Computed values

With PET-OMAD-S (machine-learned potential), we obtain for ordered W0.8Mo0.2 [R-3m] (biaxially strained by +2% in the (0001) plane) (remark: without LO-TO splitting) a highest-frequency Γ mode without LO–TO splitting of 231 1/cm.
With PBE, we obtain for GeSi4C5 [Cm] (on the lattice of TaSi4C5) a ⟨dNN⟩ of 1.936 Å and a ⟨d⟩ from the Ge site to its 4 NNs of 1.990 Å.